First-principles data

Q: What does r2SCAN meta-GGA give for Rh₃Ir₄Pt₂ (C2/m)?
A: The avg. Im ε_inter for λ from 800 to 2500 nm is 89.